DFT results

r²SCAN run on Ga₃AsSb₂ in P3m1, +3% (0001) biaxial strain finished: strain normal to the (0001) plane = -1.309 %
DFT-LDA run on molybdenum dioxide in Pnnm, constrained to the MnO₂ lattice finished: density of states within about 0.2 eV of the Fermi level = 0.577 states/eV per atom